formula & space group & system & method & volume [Å³/atom] \\
\hline
Sn$_{2}$Si$_{5}$C$_{6}$Ge & R3m, rhombohedral & 5 GPa & GFN1-xTB (tight binding) & 12.7 \\